Computed values

An interstitial Co atom in monoclinic hafnium oxide (N↑ − N↓ equivalent to 1 μB at q = +2 and 2 μB at q = +1) was studied in DFT-r2SCAN (remark: a lower electronic state was found; such barriers missed their lab check, and real ones can be far lower), where its electron capture barrier from Marcus theory (initial charge state +2) equals 0.24 eV.
Within DD-r²SCAN, the H-Pd pair (H_i–Pd_Si) in silicon (Si) (N↑ − N↓ equivalent to 1 μB at q = 0 and 0 μB at q = -1) (remark: the spin is unsure; other motions may carry the capture; one vibration describes it poorly; such barriers missed their lab check, and real ones can be far lower) is found to have an Eb (Marcus), hole capture, q = -1 of 0.59 eV.